First-principles data

Calculations on trigonal ZnHfN₂ (space group #156) with r2SCAN+rVV10 yield a formation enthalpy of -1.23 eV atom⁻¹.
With DFT-PBEsol, we obtain for Hf2ScPt2Ag3 (space group Amm2) a formation enthalpy of -0.60 eV atom⁻¹.
Calculations on orthorhombic Ru₂Ni₃Al₂Si₃ (space group #38) with DFT-PBEsol yield a formation enthalpy of -0.63 eV atom⁻¹.
Calculations on tetragonal ZrTaIr₂ (space group #123) with r2SCAN+SOC yield a formation enthalpy of -0.74 eV atom⁻¹.